According to r2SCAN meta-GGA, Mg2Pd8Sb [C2/m, No. 12] has an elastic constant (C46) of -7.0 GPa.

According to r2SCAN+rVV10, C24H26N4Ni2O16 [P-1, No. 2] has an elastic constant (C44) of 9.4 GPa, an elastic constant (C55) of 12.4 GPa, an elastic constant (C66) of 7.2 GPa, an elastic constant (C14) of -7.2 GPa, an elastic constant (C15) of 12.3 GPa and an elastic constant (C16) of -9.0 GPa.

According to r2SCAN+rVV10, C12H40As2Mn3N8S8 [P-1] has an elastic constant (C11) of 33.7 GPa, an elastic constant (C12) of 5.8 GPa, an elastic constant (C13) of 12.9 GPa, an elastic constant (C22) of 17.0 GPa, an elastic constant (C23) of 13.1 GPa and an elastic constant (C33) of 19.7 GPa.

According to r2SCAN+rVV10, AsSeS [P21, No. 4] has an elastic constant (C11) of 24.0 GPa, an elastic constant (C12) of 8.1 GPa, an elastic constant (C13) of 9.2 GPa, an elastic constant (C22) of 19.7 GPa, an elastic constant (C23) of 8.9 GPa and an elastic constant (C33) of 21.6 GPa.